Calculated properties

| compound | system | theory | remark | saddle-point energy relative to the neutral site and H₂O at infinite separation [eV] |
|---|---|---|---|---|
| regular Si-O bond near the interface of SiO₂ on the polar faces of 4H-SiC (model 3) | 0.2 Å into the amorphous SiO2 from interface 1, the Si face, (0001), of 4H-SiC against SiO2, total charge 0, reaction: Si-O + H2O → Si-OH + H-O | HSE06 | one path at one site in one model; a route with other bond changes is lower; an end point may not be fully relaxed; HSE06 and r2SCAN have different tops; r2SCAN's zero-point terms may not suit the hybrids; not checked against measurements | 1.52 |